KCrF6 [R-3], spins up-up-down
functional: GGA-PBEsol
net moment: 0.04 μB per atom